DFT results

cubic spinel CdIn₂O₄, -0.5% axial strain in the [001] direction
functional: DFT-HSE06
calculated E_g^dir: 2.624 eV
total energy per atom referenced to zero strain: 0.105 meV per atom
axial stress under uniaxial loading (tensile positive): -0.472 GPa

RhAgCu₄ (F4̄3m)
functional: PET-MAD-S 1.6 (machine-learned potential)
average volume per atom: 12.8 Å³/atom

Co₂Si (P6̄2m)
functional: PBEsol+SOC
net magnetic moment μ: 0.53 μB per atom

Ca3At2I4 (P-1)
functional: HSE06+D3
volumetric mass density: 4.479 g/cm³
⟨d_NN⟩: 3.163 angstrom
a: 7.865 angstrom
unit cell dimension b: 7.867 angstrom
unit-cell parameter c: 8.537 angstrom
average nearest-neighbor distance around At (CN = 3): 3.230 angstrom

Co₂PtNi (I4/mmm), -3% biaxial (100) strain at constant perpendicular cell length
functional: DFT-PBEsol
density of electronic states g(E) within roughly 0.2 eV on either side of the Fermi level: 1.050 states/eV per atom
mean Fermi velocity ⟨v_F⟩: 3.130 10⁵ m/s
spin polarization around the Fermi energy: -63.80 %
largest atomic spin magnetic moment: 1.685 Bohr magnetons
total energy per atom referenced to zero strain: 38.23 meV per atom
average in-plane stress (tensile positive): -18.93 GPa

CuGaSeS (Cc)
functional: PET-OMat-S (machine-learned potential)
G_VRH: 31.15 GPa
Young's modulus E in the Hill approximation: 80.86 GPa
highest phonon frequency at q = 0 for the cell used in the calculation: 318.3 cm⁻¹
excess enthalpy over a mechanical mixture of I4̄2d CuGaSe₂ and I4̄2d CuGaS₂: 4.683 meV per atom
Poisson's ratio (Voigt–Reuss–Hill average): 0.298
longitudinal sound speed in the polycrystalline material: 4.708 km/s

InAl₄Sb₅ (I4̄)
functional: DFT-r2SCAN
hole eff. mass (directional harmonic avg.): 0.177 m_0
G_VRH: 30.22 GPa
Young's modulus E in the Hill approximation: 76.25 GPa
C11: 87.67 GPa
C12: 32.98 GPa

Na₂BaS₂ (P3̄m1)
functional: WC
average volume per atom: 26.8 Å³/atom